- CuAgAsO4 in I-4, #82, strained +1.5% in shear between [100] and [001]: hybrid DFT (HSE06) (remark: doubtful: it relaxed to a cell whose proportions differ from the given one's by over 8%) magnetization M 0.14 μ_B/atom